We ran HSE06 on beta-Hg(IO$_{3}$)$_{2}$ and found that its calculated band-gap energy is 4.29 eV.

We ran r²SCAN on TiPt5Be4 in P4/mmm and found that its calculated band-gap energy is 0.00 eV.